{"compound": "PtSi15O32", "space_group": "C2/m", "method": "PBEsol", "enthalpy of formation [eV per atom]": -2.62}
{"compound": "monoclinic TaVMo₂B₄", "space_group": "Pm, No. 6", "method": "r²SCAN", "enthalpy of formation [eV per atom]": -0.71}
{"compound": "monoclinic Ag₇Nb₈O₂₄", "space_group": "Pm, No. 6", "method": "r²SCAN", "enthalpy of formation [eV per atom]": -2.12}
{"compound": "ZrMo3N3", "space_group": "P4mm", "method": "r²SCAN", "enthalpy of formation [eV per atom]": -0.75}